Formula	Symmetry	Method	Remark	Calculated largest gap near E_F [eV]	Calculated energy of the lowest unoccupied state relative to the highest occupied state [eV]	experiment
monoclinic SiGe	Cm	AM05	doubtful: the k-points may have missed a band edge, or a crossing of bands	0.562	0.562	Si0.5Ge0.5 (alloy, amorphous): optical gap = 1.45 eV (film, hydrogenated a-Si,Ge:H, about 50 at.% Ge, glow discharge, Tauc plot)